First-principles data

DFT-r2SCAN predicts that Ta substituting for vanadium in calcium metavanadate (C2/m, monoclinic) (sublattice concentration 1/6) (remark: doubtful) has an a of 10.09 angstrom and a relative change in mean atomic volume of 1.285 %.
DFT-HSE06 gives Ru substituting for Ti in manganese titanium vanadium selenide MnTiVSe4 (P1, triclinic) (sublattice concentration 1/4) an a of 3.615 angstrom, a b lattice parameter of 6.304 angstrom, a c of 7.121 angstrom, an average distance from the dopant site to its 6 nearest neighbors of 2.557 angstrom and a relative change in mean atomic volume of -1.703 %.
DFT-r2SCAN predicts that iridium(VI) oxide (R-3c, rhombohedral) has an a of 4.807 angstrom and a c of 12.76 angstrom.
DFT-r2SCAN predicts that Se substituting for As (next to 4 In) in In3AlP3As (R3m) (1 in 6) has an a of 4.138 angstrom, a c of 81.40 angstrom, an average distance from the dopant site to its 4 nearest neighbors of 2.706 angstrom and a relative change in mean atomic volume of 0.487 %.
r2SCAN+D3(BJ) gives Br substituting for Se (site 5 of 5) in Zr2Sn3S5Se5 (P3m1, trigonal) (sublattice concentration 1/15) an a of 3.739 angstrom, a c of 30.33 angstrom, an average distance from the dopant site to its 3 nearest neighbors of 2.851 angstrom and a relative change in mean atomic volume of 0.031 %.
DFT-PBEsol gives Ag5CuAu (P2/m) (remark: doubtful: the k-mesh, or the interpolation on it, may be too coarse) an a of 4.892 angstrom and a b lattice parameter of 2.826 angstrom.
DFT-r2SCAN gives SrVSi2O7 (P21/m) an a of 5.308 angstrom, a b lattice parameter of 7.031 angstrom and a c of 7.769 angstrom.
DFT-r2SCAN predicts that Fe substituting for Pb (site 2 of 2) in platinum nickel lead oxide PtNiPb2O6 (R3, rhombohedral) (sublattice concentration 1/6) (remark: not the ground state) has an a of 5.516 angstrom, a c of 13.70 angstrom, an average distance from the dopant site to its 6 nearest neighbors of 2.099 angstrom and a relative change in mean atomic volume of -3.354 %.
DFT-r2SCAN gives Te substituting for P in In2Al3PAs4 (P1) (1 in 4) an a of 4.127 angstrom, a b lattice parameter of 5.821 angstrom, a c of 10.95 angstrom, an average distance from the dopant site to its 4 nearest neighbors of 2.765 angstrom and a relative change in mean atomic volume of 1.986 %.
DFT-r2SCAN gives O substituting for N (site 2 of 2) in Hf8CN4 (R-3m, rhombohedral) (sublattice concentration 1/8) an a of 6.406 angstrom, a c of 15.80 angstrom, an average distance from the dopant site to its 6 nearest neighbors of 2.283 angstrom and a relative change in mean atomic volume of -0.082 %.
DFT-r2SCAN predicts that C substituting for N in Ga4NP2As (Pm) (1 in 4) has an a of 6.128 angstrom, a b lattice parameter of 3.660 angstrom, a c of 6.521 angstrom, an average distance from the dopant site to its 4 nearest neighbors of 2.028 angstrom and a relative change in mean atomic volume of -0.005 %.
DFT-r2SCAN gives Mg substituting for Ti in rhombohedral barium metatitanate (sublattice concentration 1/7) an a of 5.692 angstrom, a c of 6.979 angstrom, an average distance from the dopant site to its 6 nearest neighbors of 2.111 angstrom and a relative change in mean atomic volume of 0.475 %.